Within r²SCAN, substitutional Nb on the Ta site in amorphous Ir45Ta55 (average over sites) (remark: this method missed its lab check; a learned potential made the glass; only 2 sites gave a value; sites were chosen for an easy hop of the host's atom) is found to have an activation energy of the vacancy hop relative to that of Ta itself (difference in barriers minus vacancy binding) of -0.18 eV.

substitutional Ga on the Ta site in amorphous TaC (average over sites) was studied in r²SCAN (remark: not checked against measurements; a learned potential made the glass; some hops end in hardly any well; some hops differ from the host atom's; other atoms move most in some hops; some hops don't start from their lowest state; only 2 sites gave a value; sites were chosen for an easy hop of the host's atom), where its activation energy of the vacancy hop relative to that of Ta itself (difference in barriers minus vacancy binding) equals -1.72 eV.